First-principles data

formula & symmetry & system & method & remark & result \\
\hline
3C-SiC & F-43m & Mn on Si's site, in its lowest form at each charge & HSE06 hybrid DFT & not checked against measurements & charge-state transition level (+/0) referenced to the VBM 1.16 eV; rate of change with pressure of ET − EV for the (+1/0) level 11 meV/GPa; pressure coefficient of the (+1/0) transition level relative to the conduction band, as depth below the CBM -14 meV/GPa \\
4-layer stack of H-MoTe2 in AbA BaB AbA BaB stacking & - & sites labeled bottom to top, uppercase for anions and lowercase for cations & HSE06 on r²SCAN+rVV10 geometries & not checked against measurements & vacuum-aligned VBM at Γ (upper-side vacuum) -5.136 eV; VBM weight on layer 1 from the bottom 10 %; VBM weight on layer 2 from the bottom 40 %; VBM weight on layer 3 from the bottom 40 %; VBM weight on layer 4 from the bottom 10 %; CB edge position (0.60 of the way from the zone centre to K) vs. top vacuum level -3.828 eV \\
6-coordinate surface site on α-AlF3(01-12) & - & ligand transfer F* + CCl4 → Cl* + CFCl3, which hands Cl to a top Al atom (originally bonded to 6 F), 1.92 nm^2 surface supercell & r²SCAN+rVV10 & the saddle may be that of another motion & chlorine-aluminum distance in the transition-state geometry, for the bond that forms 2.75 Å; carbon-fluorine distance in the transition-state geometry, for the bond that forms 3.07 Å; C-Cl separation at the saddle point (bond broken in the reaction) 1.86 Å; F-Al separation at the saddle point (bond broken in the reaction) 2.25 Å; lower bound on the imaginary-mode wavenumber of the transition state 123 1/cm \\
dissociation of aqueous [Ta(C2H3O2)(OH)4(H2O)] into H⁺ and [Ta(C2H3O2)(OH)5]⁻ & - & ligand, in any protonation state: acetate & PBE0-D3(BJ)/SMD//B3LYP-D4 with 12 explicit outer waters & the same calculation in ωB97M-V/SMD missed its lab check; the method's mean absolute error on like measurements is 2.2 log units & dissociation constant (pKa, 25 °C) 4.6 \\
m-hafnium oxide & - & vacancy–vacancy complex (v_O–v_Hf), net charge -2, at the O lattice position having 3 Hf atoms 2.04 to 2.14 Å away & r2SCAN meta-GGA & - & Bader charge of one O atom 4.1 Å from the defect center -1.36 e; Bader charge of one Hf atom 4.3 Å from the defect center 2.65 e \\
reaction Ti(CH3)* + H* → Ti* + CH4* on Si-terminated C49-TiSi2(021) (axes a < c < b) & - & - & rev-vdW-DF2 & this method puts whole depositions too far uphill & reaction energy E_rxn, non-interacting separate adsorbates 0.19 eV \\
wurtzite Al0.83Sc0.17N with Gd on 4.17% of the cation sites & - & stress-free, one quasi-random Al38Sc8Gd2N48 cell, lowest unconstrained path found for polarization reversal in 48 formula units & r²SCAN+rVV10 & not checked against measurements & polarisation switching barrier 73.0 meV per formula unit \\
a free-standing (100) film of 6 cation layers cut from rutile (P42/mnm) TiO2 & - & in-plane lattice relaxed, with areas as cut, bare & one-shot HSE06 on r²SCAN+rVV10 orbitals and geometries & not checked against measurements; these methods wrongly put other TiO2 phases below rutile & energy difference ΔE relative to the bulk tetragonal rutile (P42/mnm) phase 200.6 meV per cation \\
step TiCl2* + H* → TiCl* + HCl* on the Al-terminated γ-TiAl(110) surface & - & - & rev-vdW-DF2 & this method puts whole depositions too far uphill & reaction energy E_rxn, non-interacting separate adsorbates 2.45 eV \\
B-substituted Al0.67Sc0.33N in the layered hexagonal phase, kept flat, with B at 12.5% cation-site occupancy & - & σ = 0, single SQS configuration, Al26Sc16B6N48 & r2SCAN meta-GGA & not checked against measurements & energy referenced to the wurtzite polymorph 215.1 meV per formula unit \\
gas-phase dissociative electron attachment e⁻ + HfMe(NMe2) → HfMe⁻ + NMe2 & - & - & r²SCAN-D4//ωB97X-D3(BJ) & not checked against measurements; the spin-orbit correction may lower a closed shell slightly too much & thermodynamic threshold energy at 0 K 3.60 eV \\
a Ga dangling bond (backed by three N) with added F near the interface of SiO2 on the polar faces of GaN & - & 0.6 Å into the GaN from interface 1, the Ga face, (0001), of GaN against SiO2 & r2SCAN meta-GGA & one site in one model; the site was built around H, so may be tight; a lower structure may be missing; not checked against measurements & binding energy (positive if bound) relative to interstitial F 4.9 Å into the GaN (Fermi level at mid-gap of GaN) 3.59 eV; binding energy (positive if bound) relative to interstitial F 4.9 Å into the GaN (Fermi level at the CBM of GaN) 3.46 eV \\
pristine W(110) & - & one impact of a neutral 15 eV Ar atom, normal incidence, aimed 0.1 Å from the topmost W atom, impact parameters 0.10 Å to top-layer W and 1.48 Å to W lying 2.1 Å below the top, slab temperature 0 K, at maximum force on the projectile & r²SCAN+rVV10 on r²SCAN geometries & not checked against measurements; one trajectory, not a mean & P.E. w.r.t. the resting slab and a non-interacting projectile 12.82 eV \\
hawleyite (cadmium sulfide) & - & cobalt-on-cadmium substitution (Co_Cd), chemical potentials referenced to the elemental phases & rev-vdW-DF2 with HSE06 band edges & not checked against measurements & defect formation enthalpy with the Fermi energy at midgap 1.31 eV; favoured charge state with the Fermi energy at the middle of the band gap 0.00 e \\
rhodium aluminide & Pm-3m & F trapped at a vacancy of Rh & PBEsol on rescaled r²SCAN geometries & not checked against measurements & base-10 logarithm of the number of vacancies per host atom needed to bind half of the fluorine atoms at 100 °C -41.4; base-10 logarithm of the number of vacancies per host atom needed to bind half of the fluorine atoms at 400 °C -23.6; base-10 logarithm of the number of vacancies per host atom needed to bind half of the fluorine atoms at 800 °C -15.3 \\
gas-phase dissociative ionization e⁻ + iPrNH2 → NHiPr⁺ (rearranged) + H + 2 e⁻ & - & parent molecule: isopropylamine & ωB97M-V//ωB97X-D3(BJ) & - & thermodynamic threshold energy at 0 K 9.00 eV \\